Calculated properties

Crystal  Case  Method  Remark  Al 2p core-electron binding energy (CEBE) from the Fermi level, with one-line calibration to experiment [eV]
amorphous Al2O3 between Mo(110) electrodes with 6.2 more O per nm²  Al atom (bonded to 4 O at 1.78 to 1.90 Å and 1 Mo at 3.14 Å; 2.2 Å from the defect's centre; 2.4 Å into the amorphous Al2O3 from the electrode's outer plane) at an O vacancy (1.2 Å outside the electrode's outer plane) in a stack  PBEsol ΔSCF on r²SCAN geometries  atoms' shifts narrowly missed their lab check; one small model of the interface; the stack has a lower, rebuilt form; the oxide's binding energies are probably too high  74.33